Computed values

Task: estimate the DFT-r2SCAN result for the (10-10) surface of CaIrSn (P-62m) (18.6 Å thick film).
Answer: mean density of states in a window of roughly ±0.2 eV centred on EF 0.423 states/eV per atom